YbCeSe3 [Cmcm, no. 63], (100) surface, 4.0 Å film by HSE06 hybrid DFT => E_vac − E_VBM 5.50 eV
CrSb3Se4S4 [C2/m, no. 12] by r2SCAN+rVV10 => density of electronic states g(E) within roughly 0.4 eV on either side of the Fermi level 0.283 states/eV per atom, spin polarization near the Fermi level -3.44 %, largest atomic spin magnetic moment 2.812 Bohr magnetons, ΔE_mix vs. R-3m CrSb3S8 and R-3m CrSb3Se8 1.450 meV atom⁻¹
Ba3ScBi2O9 [P-3m1, no. 164], bismuth-site indium, 1 in 4 by DFT-LDA (remark: doubtful: the average over energy may be far from the value at the Fermi level itself, and can even change the other way) => density of electronic states g(E) within roughly 0.4 eV on either side of the Fermi level 0.226 states/eV per atom
La5As4Bi [R-3m], (11-20) surface, 8.7 Å film by r2SCAN meta-GGA => electron affinity 3.20 eV